First-principles data

Task: estimate the the Boltzmann equation for a metal (on r2SCAN's electron-phonon coupling, with PBEsol's spin-orbit correction) result for Ta4SiC2 (Cmcm).
Answer: mean free path of electrons at 300 K in r2SCAN, with any correction for spin-orbit coupling 4.2 nm, phonon-limited resistivity at 300 K in r2SCAN, with any correction for spin-orbit coupling 66.14 μΩ cm, resistivity at 300 K of a square wire 8 nm wide in r2SCAN, with any correction for spin-orbit coupling 77.0 μΩ cm, Drude lifetime of the electrons at 300 K in r2SCAN, with any correction for spin-orbit coupling 10.0 fs, ratio of the highest to the lowest resistivity by direction 1.52 and phonon-limited resistivity at 300 K along the best direction 53.07 μΩ cm

Task: estimate the the Boltzmann equation for a metal (on r2SCAN's electron-phonon coupling, with PBEsol's spin-orbit correction) result for Hf2NbC3 (P-3m1).
Answer: mean free path of electrons at 300 K in r2SCAN, with any correction for spin-orbit coupling 5.4 nm, phonon-limited resistivity at 300 K 27.78 μΩ cm, resistivity at 300 K of a square wire 8 nm wide in r2SCAN, with any correction for spin-orbit coupling 47.6 μΩ cm, Drude lifetime of the electrons at 300 K in r2SCAN, with any correction for spin-orbit coupling 7.7 fs, ratio of the highest to the lowest resistivity by direction in r2SCAN, with any correction for spin-orbit coupling 1.05 and phonon-limited resistivity at 300 K along the best direction in r2SCAN, with any correction for spin-orbit coupling 26.93 μΩ cm